compound & case & theory & remark & result \\
\hline
monoclinic zirconia & nearest-neighbor V_O–Cl_O pair, charge +3, on the O site with 3 Zr at 2.05 to 2.16 Å, atom: Zr with 5 O at 2.00 to 2.18 Å and 1 Cl at 2.51 Å, 2.4 Å from the defect & DFT-r2SCAN & - & Bader charge of Zr (ground state) 2.58 e; change in the Bader charge of Zr (from the perfect crystal) -0.08 e \\
OH-terminated amorphous SiO2 (4.1 OH nm⁻²) & Zr atom (in C8H26N4Zr; bonded to 4 N, and to 2 O of the surface) of reacted Zr(NMe2)4 (turned into C8H26N4Zr (with H2 from the slab, on O)), coverage 0.69 per nm² & r2SCAN on r2SCAN+rVV10 geometries & one small patch, and a learned potential made the glass; the surface is metastable, as it has a lower form; other products may be lower & Bader charge of Zr (ground state) 2.45 e; Bader charge of Zr (with the core hole, counting its charge) 2.39 e; adsorbate's gain of Bader electrons with the core hole (which overstates the charge transfer) 0.25 \\